{"formula": "polar orthorhombic (Pca21) Hf0.25Zr0.75O2 with Ga on 6.25% of the cation sites and compensating vacancies on 1.56% of the O sites", "case": "fully relaxed Zr23Hf7Ga2O63 supercell, one special quasi-random structure", "xc": "r2SCAN+rVV10", "mean Born effective charge of Ga [e]": 3.50, "mean Born effective charge of Zr [e]": 5.32, "mean Born effective charge of Hf [e]": 5.23, "mean Born effective charge of O [e]": -2.63}